Computed values

Task: estimate the HSE06 on r²SCAN geometries result for an O atom (bonded to 3 Ga; to 1 In and 3 Ga without the defect; 3.42 Å from the defect) at an O vacancy with two H 4.2 and 7.2 Å away (charge +2; as one H on metal and a hydroxyl; the missing O was bonded to 3 Ga; the metals nearest to the vacant site are Ga at 1.9 Å, Ga at 2.2 Å, Ga at 2.3 Å, Ga at 3.0 Å and Ga at 3.0 Å) in amorphous In-Ga mixed oxide with a molar In-to-Ga ratio of 1:5 (remark: such values missed their lab check; a learned potential made the glass).
Answer: ¹⁷O QCC (C_Q) 5.09 MHz

Q: What does r2SCAN give for the N_O–B_Si center in tetragonal HfSiO4 (I4_1/amd) (lowest-energy configuration for each charge state) (remark: the pair may not be bound; not checked against measurements)?
A: The min eig(Pij), elastic dipole tensor, q = -2, EF − E_VBM = 0 (positive for expansion) is -3.9 eV, the middle of the three eigenvalues of the elastic dipole P, charge state q = -2, Fermi level pinned at the VBM, P > 0 for expansion is -2.8 eV and the largest elastic dipole eigenvalue at charge -2, Fermi energy at the valence-band maximum (positive if the lattice expands) is -1.7 eV.

Task: estimate the ωB97X-D3(BJ) result for the gas-phase abstraction Cu(N,N'-diisopropylacetamidinate) + O → Cu(CH3CH(CH3)NC(CH3)NC(CH3)CH3) + OH (iPr-amd: N,N'-diisopropylacetamidinate).
Answer: entropy change of the reaction at 298 K and 1 bar 25.0 J/(mol K) and zero-point energy correction to the reaction enthalpy -11.5 kJ mol⁻¹

Q: What does HSE06 on r²SCAN geometries give for an In atom (bonded to 6 O; to 5 O without the defect; 3.82 Å from the defect) at interstitial H (charge -1; as H on metal; nearest metals Ga at 1.8 Å, In at 2.1 Å, In at 2.3 Å, In at 3.0 Å and Ga at 3.3 Å) in amorphous In-Ga mixed oxide with a molar In-to-Ga ratio of 1:1 (remark: such values missed their lab check, which had only other elements; a learned potential made the glass; usually not the lowest form at this charge)?
A: The C_Q(¹¹⁵In) is 342 MHz.

Q: What does r2SCAN give for Si3N4 (P31c) (α-Si3N4-type structure, in shear on (0001) along [-12-10], other stresses relaxed) (remark: the indices depend on the axes' setting, which may be turned 180° about c from the usual one)?
A: The strain perpendicular to the slip plane at a shear strain of 1.4% is 0.0 %, the strain perpendicular to the slip plane at a shear strain of 3.5% is 0.0 %, the strain perpendicular to the slip plane at a shear strain of 7% is -0.1 %, the strain perpendicular to the slip plane at a shear strain of 10.5% is -0.3 %, the strain perpendicular to the slip plane at a shear strain of 14% is -0.6 % and the strain perpendicular to the slip plane at a shear strain of 17.5% is -0.9 %.

Q: What does HSE06 give for B on Si's site with added H near the interface of Si3N4 on Si(001) (0.7 Å into the Si from interface 1) (remark: one site in one model; this method missed its lab check)?
A: The isotropic Si-29 hyperfine coupling constant of the atom with the largest spin density, charge state +1 is -261.9 MHz.

Q: What does PBEsol on r²SCAN geometries give for Be on W's site in amorphous W64B20N16 (mean over sites) (remark: not checked against measurements; a learned potential made the glass)?
A: The substitutional energy with respect to bulk beryllium and bulk tungsten is 0.53 eV.

Task: estimate the HSE06 result for the F_i–Mg_Si center in 4H-SiC (at the h site of Si, total magnetic moment 1 μ_B for q = -2 and 0 μ_B for q = -3) (remark: one charge is never the lowest (negative U); the pair isn't bound at some charges; such values missed their lab check).
Answer: Franck–Condon energy EFC in final charge state -2, from the ground-state geometry of initial charge state -3 0.58 eV, Huang–Rhys factor on the q = -2 potential energy surface, starting from the q = -3 structure 11, effective mode energy in charge state -2, one-dimensional -2/-3 configuration coordinate 47 meV, Franck–Condon energy EFC in final charge state -3, from the ground-state geometry of initial charge state -2 0.73 eV, Huang–Rhys factor on the q = -3 potential energy surface, starting from the q = -2 structure 12 and effective mode energy in charge state -3, one-dimensional -2/-3 configuration coordinate 58 meV

Q: What does HISS give for the Cr_Ti defect in anatase TiO2 (I4_1/amd) (spin-polarized, total moment 1 μB at charge state +3 and 2 μB at charge state +2) (remark: the same atoms are lower as another defect; the spin is unsure; from an extrapolated curve; such barriers missed their lab check, and real ones can be far lower)?
A: The classical barrier for electron capture at charge state +3 (configuration-coordinate diagram) is 1.62 eV.

Q: What does harmonic transition-state theory on rev-vdW-DF2 give for the reaction Ni(iPr-dad)2* → Ni(CH3CH(CH3)NCHCHNC(CH3)CH3)(iPr-dad)* + H* on Ni/Si-terminated NiSi(111) precovered with 2.6 Si per nm² (1.54 nm² cell, iPr-dad: 1,4-diisopropyl-1,4-diazabutadiene) (remark: this method missed its lab check on clean surfaces' barriers; DFT didn't follow the whole path; may be too fast, as any rise to the separated fragments isn't counted)?
A: The decadic logarithm of the forward rate coefficient in s⁻¹ at 200 °C is 8.6, the decadic logarithm of the forward rate coefficient in s⁻¹ at 300 °C is 9.4, the decadic logarithm of the forward rate coefficient in s⁻¹ at 400 °C is 9.9 and the base-10 logarithm of the reactive sticking coefficient at 300 °C is 0.0.

Q: What does r²SCAN+rVV10 give for initially clean amorphous Al2O3 with 5.4 O atoms per nm² each replaced by 2 F (1.11 nm² supercell) (remark: a rebuilt layer, which a real surface needn't reach; one patch of a glass that a learned potential made; the slab may be too thin)?
A: The avg. Bader partial charge prior to modification, surface Al binding 1 added F is 2.58 e, the final-state mean Bader charge of surface aluminum bonded to 1 added F is 2.60 e, the ⟨d(Al–O)⟩ of the intact back bonds before modification for surface Al bonded to 1 of the added F atoms is 1.831 Å and the dbb(Al–O), mean over intact back bonds, after modification, surface Al bonded to 1 added F is 1.813 Å.

Task: estimate the RPBE on rescaled rev-vdW-DF2 geometries result for O migration toward the Si-terminated (011) face of IrSi from below (axis convention b < a < c, 10.2 O atoms per nm² (8 per cell), most weakly bound atom from the most stable site within the top 2.15 Å below the surface to the most stable surface site, other atoms of the layer left on the surface) (remark: not checked against measurements; the layer reconstructs the surface, and other reconstructions may be lower; a whole plane shifted sideways, so it may depend on the slab's size; the highest saddle may be that of a move along the surface; the saddle leads to a state with a displaced host atom).
Answer: overall activation barrier Ea (not ZPE-corrected) 1.48 eV